{"formula": "CaF2 (110) covered by MgSe2 (110)", "xc": "r2SCAN+rVV10", "work of separation (WoS) [J/m^2]": 0.778, "d_min (film–substrate) [angstrom]": 1.91, "interface dipole Δ [eV]": 2.53}
{"formula": "IrO2 (110)/1L SnS2 junction", "xc": "r2SCAN+rVV10", "energy per unit area to separate the interface into unrelaxed slabs [J/m^2]": 0.398, "sheet-to-surface distance [angstrom]": 2.23, "WF of the contact [eV]": 6.02, "E_vac(with sheet) − E_vac(without sheet) [eV]": -0.161}